DFT results

Calculations on TlKCs2F4 (Cm, No. 8) with rev-vdW-DF2 yield a calculated energy band gap of 3.97 eV.

Calculations on SnPdF6 (R-3, No. 148) (ε_biax = +1.5% in the (0001) plane) with DFT (PBEsol) (remark: doubtful: two programs disagree under PBEsol) yield a mean atomic volume of 16.3 Å^3/atom.

Calculations on ordered SrLaAgSe0.5S2.5 (Cm, No. 8) with SevenNet-0 (machine-learned potential) yield a formation energy per atom of -1.62 eV atom⁻¹.

With MS-PBEl, we obtain for AlB2-type ZrB2 a calculated energy band gap of 0.00 eV.